First-principles data

We ran r2SCAN+SOC on the hafnium titanium palladium antimonide HfTi₂Pd₄Sb₄ [I-42m] and found that its valence-band split-off energy is 0.11 eV, its spin-splitting energy ΔE (VB) is 0.00 meV, its valence-band spin-splitting coefficient α is 0.08 eV Å, its SOC-induced conduction-band spin splitting is 4 meV and its coefficient α of the linear-in-k spin splitting in the conduction band is 0.07 eV Å.

We ran r2SCAN+SOC on BaSrMgAsP [Cmc21] and found that its valence-band split-off energy is 0.12 eV, its spin-splitting energy ΔE (VB) is 22 meV, its valence-band spin-splitting coefficient α is 0.36 eV Å and its SOC-induced conduction-band spin splitting is 0.00 meV.

When the lanthanum magnesium aluminum selenide La₃MgAlSe₇ [P6₃] is calculated with r2SCAN+SOC, the valence-band split-off energy is 0.42 eV, the spin-splitting energy ΔE (VB) is 0.00 meV, the valence-band spin-splitting coefficient α is 0.11 eV Å and the SOC-induced conduction-band spin splitting is 0.00 meV.

When ILuTe [P3m1] is calculated with r2SCAN+SOC, the valence-band split-off energy is 0.87 eV, the spin-splitting energy ΔE (VB) is 6 meV, the SOC-induced conduction-band spin splitting is 4 meV and the coefficient α of the linear-in-k spin splitting in the conduction band is 0.27 eV Å.

When the zinc telluride ZnTe [R-3m] is calculated with r2SCAN+SOC, the valence-band split-off energy is 0.87 eV, the spin-splitting energy ΔE (VB) is 0.00 meV, the valence-band spin-splitting coefficient α is 0.00 eV Å, the SOC-induced conduction-band spin splitting is 0.00 meV and the coefficient α of the linear-in-k spin splitting in the conduction band is 0.00 eV Å.

We ran r2SCAN+SOC on Cl₁₁N₃P₄ [R3] and found that its valence-band split-off energy is 0.10 eV, its spin-splitting energy ΔE (VB) is 32 meV, its valence-band spin-splitting coefficient α is 0.18 eV Å and its SOC-induced conduction-band spin splitting is 0.00 meV.

When AsBePSi [I2₁2₁2₁] is calculated with r2SCAN+SOC, the valence-band split-off energy is 0.19 eV, the spin-splitting energy ΔE (VB) is 0.00 meV and the SOC-induced conduction-band spin splitting is 0.00 meV.

We ran r2SCAN+SOC on half-Heusler TiPtGe [F-43m] and found that its valence-band split-off energy is 0.53 eV, its spin-splitting energy ΔE (VB) is 0.00 meV and its SOC-induced conduction-band spin splitting is 0.00 meV.

We ran r2SCAN+SOC on the rubidium lithium yttrium chloride Rb₂LiYCl₆ [Fm-3m] and found that its valence-band split-off energy is 0.065 eV, its spin-splitting energy ΔE (VB) is 0.00 meV, its valence-band spin-splitting coefficient α is 0.00 eV Å, its CB split-off energy is 0.052 eV and its SOC-induced conduction-band spin splitting is 0.00 meV.

We ran r2SCAN+SOC on K2NaIrF6 [Fm-3m] and found that its valence-band split-off energy is 0.75 eV, its spin-splitting energy ΔE (VB) is 0.00 meV, its valence-band spin-splitting coefficient α is 0.00 eV Å, its SOC-induced conduction-band spin splitting is 0.00 meV and its coefficient α of the linear-in-k spin splitting in the conduction band is 0.00 eV Å.

We ran r2SCAN+SOC on vacancy-ordered double perovskite Cl₆Cs₂Sn and found that its valence-band split-off energy is 0.068 eV, its spin-splitting energy ΔE (VB) is 0.00 meV, its valence-band spin-splitting coefficient α is 0.00 eV Å, its SOC-induced conduction-band spin splitting is 0.00 meV and its coefficient α of the linear-in-k spin splitting in the conduction band is 0.00 eV Å.

When the calcium zinc arsenide CaZn₂As₂ [P-3m1] is calculated with r2SCAN+SOC, the valence-band split-off energy is 0.29 eV, the spin-splitting energy ΔE (VB) is 0.00 meV, the valence-band spin-splitting coefficient α is 0.00 eV Å, the SOC-induced conduction-band spin splitting is 0.00 meV and the coefficient α of the linear-in-k spin splitting in the conduction band is 0.00 eV Å.

When HgLi₂SiTe₄ [I-42m] is calculated with r2SCAN+SOC, the valence-band split-off energy is 0.80 eV, the spin-splitting energy ΔE (VB) is 6 meV, the valence-band spin-splitting coefficient α is 0.31 eV Å, the SOC-induced conduction-band spin splitting is 0.00 meV and the coefficient α of the linear-in-k spin splitting in the conduction band is 0.25 eV Å.

When Na2LaScTe4 [P2/m] is calculated with r2SCAN+SOC, the valence-band split-off energy is 0.84 eV, the spin-splitting energy ΔE (VB) is 0.00 meV, the valence-band spin-splitting coefficient α is 0.00 eV Å, the SOC-induced conduction-band spin splitting is 0.00 meV and the coefficient α of the linear-in-k spin splitting in the conduction band is 0.00 eV Å.

We ran r2SCAN+SOC on the hafnium zirconium palladium antimonide Hf₂ZrPd₄Sb₄ [I-42m] and found that its valence-band split-off energy is 0.079 eV, its spin-splitting energy ΔE (VB) is 0.00 meV, its valence-band spin-splitting coefficient α is 0.16 eV Å, its SOC-induced conduction-band spin splitting is 12 meV and its coefficient α of the linear-in-k spin splitting in the conduction band is 0.29 eV Å.

When the magnesium mercury selenide MgHgSe₂ [R3m] is calculated with r2SCAN+SOC, the valence-band split-off energy is 0.28 eV, the spin-splitting energy ΔE (VB) is 2 meV, the SOC-induced conduction-band spin splitting is 0.00 meV and the coefficient α of the linear-in-k spin splitting in the conduction band is 0.20 eV Å.